Computed values

Crystal, Symmetry, Method, Result
Rh5La2As2, P4/mmm, DFT-r2SCAN, interband contribution to ε2 at 0.5 eV 43; interband contribution to ε2 at 0.75 eV 60; interband contribution to ε2 at 1 eV 51; interband contribution to ε2 at 1.25 eV 44; interband contribution to ε2 at 1.5 eV 29; interband contribution to ε2 at 2 eV 17
C8H10CdClN5O2S2, P2_1, r2SCAN+rVV10, average Cl Bader charge -0.72 e
Ba8P3NCl4, R-3m, r2SCAN+rVV10, effective mass of electrons in the (001) plane 0.57 m₀; effective mass of electrons along the crystallographic c axis 0.55 m₀
(H3O)Cl·H2O, P2_1/c, r2SCAN+rVV10, energy offset between the first and second valence bands 0.00 eV
CsOsP2O8, P-3, DFT-r2SCAN, valence-band separation Ev1 − Ev2 within the VBM spin channel 0.34 eV
Ga2Ni5Sb, I4/mmm, DFT-r2SCAN, 5s-projected electron count per Sb site in the occupied bands 1.6; centre of gravity of the occupied Sb 5s states with respect to the Fermi energy -10.89 eV; 5p-projected electron count per Sb site in the occupied bands 3.5; centre of gravity of the occupied Sb 5p states with respect to the Fermi energy -5.23 eV
lanthanum monosulfide, P6_3/mmc, r2SCAN+rVV10, interband contribution to ε2 at 3 eV 2.4; interband contribution to ε2 at 5 eV 5.9
Nb2W3B2, C2/m, DFT-r2SCAN, formation energy per atom -0.38 eV atom⁻¹
RhSn, P63/mmc, DFT-r2SCAN, interband contribution to ε2 at 0.5 eV 6.5; interband contribution to ε2 at 0.75 eV 7.0; interband contribution to ε2 at 1 eV 17; interband contribution to ε2 at 1.25 eV 34; interband contribution to ε2 at 1.5 eV 25; interband contribution to ε2 at 2 eV 12
Rh4MnCa2Sb3, P-4m2, DFT-r2SCAN, first-neighbor distance r(Rh–Sb) 2.55 Å; first-neighbor distance r(Mn–Rh) 2.58 Å; first-neighbor distance r(Ca–Rh) 3.31 Å
RaB2C2, I4/mcm, DFT-HSE06, computed bandgap energy 0.39 eV
Sn3Pt4CaBa2, P-4m2, DFT-r2SCAN, crystal density 9.66 g/cm³